Computed values

crystal & space group & functional & result \\
\hline
LaMgCdGe2 & I-4m2 & DFT-r2SCAN & states at the Fermi level per eV per atom of its element (La 5d) 0.79; states at the Fermi level per eV per atom of its element (La 4f) 0.14; states at the Fermi level per eV per atom of its element (Cd 4d) 0.018; states at the Fermi level per eV per atom of its element (Ge 4s) 0.053; states at the Fermi level per eV per atom of its element (Ge 4p) 0.39 \\
Ag2BaO4 & I41/a, no. 88 & DFT-r2SCAN & mean electron mass 9.70 m_e \\